Computed values

We ran DFT-r2SCAN on Re incorporated on the Mo sublattice in HfMoSb [I4/mmm, #139] (25% Re) and found that its lattice parameter a is 4.367 Å, its lattice parameter c is 13.17 Å, its average distance from the impurity site to the 12 nearest atoms is 2.901 Å and its relative change in volume per atom is -0.803 %. We ran DFT-PBEsol on Ga incorporated on the Mg sublattice in MgPb₃S₄ [C2/m, #12] (1 in 6) and found that its lattice parameter a is 6.991 Å, its lattice parameter b is 4.039 Å, its lattice parameter c is 26.87 Å, its average distance from the impurity site to the 6 nearest atoms is 2.740 Å and its relative change in volume per atom is 0.138 %. We ran DFT-r2SCAN on vanadium incorporated on the Nb sublattice in Cl₆NbRb₂ [Fm3̄m, #225] (1 in 4) and found that its lattice parameter a is 10.07 Å and its relative change in volume per atom is 0.135 %. When Pt incorporated on the Ga sublattice in Heusler Co₂GaMn [Fm3̄m, #225] (1 in 8) is calculated with DFT-r2SCAN, the lattice parameter a is 5.727 Å, the average distance from the impurity site to the 8 nearest atoms is 2.486 Å and the relative change in volume per atom is 2.622 %. We ran rVV10 on Br incorporated on the Te sublattice (site 1 of 3) in Ga₈SSe₄Te₃ [P1, #1] (1 in 6) and found that its lattice parameter a is 3.949 Å, its lattice parameter b is 6.850 Å, its lattice parameter c is 16.75 Å, its average distance from the impurity site to the 3 nearest atoms is 2.728 Å and its relative change in volume per atom is -0.268 %. We ran DFT-r2SCAN on Se incorporated on the As sublattice in AsGaIn₂P₂ [P3̄m1, #164] (1 in 4) and found that its lattice parameter a is 3.833 Å, its lattice parameter c is 9.521 Å, its average distance from the impurity site to the 6 nearest atoms is 2.856 Å and its relative change in volume per atom is 0.463 %. When Ge incorporated on the B sublattice in BGa₃P₄ [Amm2, #38] (1 in 4) is calculated with DFT-r2SCAN, the lattice parameter a is 3.774 Å, the lattice parameter b is 7.465 Å, the lattice parameter c is 10.54 Å, the average distance from the impurity site to the 4 nearest atoms is 2.455 Å and the relative change in volume per atom is 3.254 %. When a two-dimensional structure of HfS₈Ti₂Zr is calculated with DFT-r2SCAN, the lattice parameter a is 3.559 Å, the lattice parameter b is 12.31 Å and the thickness between the outermost atoms is 2.875 Å. When Cl substituting for S (site 5 of 7) in Cd5Zn3S7Se [P3m1] (1 in 21) is calculated with DFT-r2SCAN, the lattice parameter a is 4.063 Å, the lattice parameter c is 26.81 Å, the average distance from the impurity site to the 4 nearest atoms is 2.732 Å and the relative change in volume per atom is 1.805 %. We ran DFT-r2SCAN on Na incorporated on the Ti sublattice in ilmenite-type O₃TiZn [R3̄, #148] (1 in 8) and found that its lattice parameter a is 5.104 Å, its lattice parameter c is 13.99 Å, its average distance from the impurity site to the 6 nearest atoms is 2.306 Å and its relative change in volume per atom is 2.152 %. When a (010) slab of Al₂Ga₃NP₄ (about 8 Å thick (on the ordered crystal's own axes)) is calculated with DFT-PBEsol, the lattice parameter a is 9.115 Å, the lattice parameter b is 12.30 Å, the average nearest-neighbor distance is 2.152 Å and the thickness between the outermost atoms is 6.293 Å. When Cl incorporated on the Se sublattice (site 1 of 3) in wurtz-stannite Cu₂MgSe₄Si (1 in 16) is calculated with DFT-r2SCAN, the lattice parameter a is 7.906 Å, the lattice parameter b is 6.909 Å, the lattice parameter c is 6.503 Å, the average distance from the impurity site to the 4 nearest atoms is 2.586 Å and the relative change in volume per atom is 1.060 %. When C₈Hf₃NbTa₄ [P2/m, #10] is calculated with DFT-r2SCAN, the lattice parameter a is 6.408 Å, the lattice parameter b is 3.198 Å and the lattice parameter c is 9.046 Å. When In incorporated on the vanadium sublattice in A15 PdV₃ (1 in 24) is calculated with DFT-r2SCAN, the lattice parameter a is 4.805 Å, the average distance from the impurity site to the 14 nearest atoms is 2.847 Å and the relative change in volume per atom is 1.517 %. We ran DFT-r2SCAN on Al incorporated on the Zn sublattice in NSc₂TiZn [P2/m, #10] (1 in 6) and found that its lattice parameter a is 4.134 Å, its lattice parameter b is 4.361 Å, its lattice parameter c is 4.363 Å, its average distance from the impurity site to the 12 nearest atoms is 3.029 Å and its relative change in volume per atom is 0.212 %. When a (100) film of Rh3Pt7 (about 14 Å thick ({110} on the underlying cubic axes)) is calculated with DFT-PBEsol, the lattice parameter a is 3.879 Å, the lattice parameter b is 5.480 Å, the average nearest-neighbor distance is 2.668 Å and the thickness between the outermost atoms is 12.08 Å.